Q: What does r²SCAN+U give for monoclinic VO<sub>4</sub>Se in P2<sub>1</sub>/c?
A: The net magnetization is 0.2 μB per atom.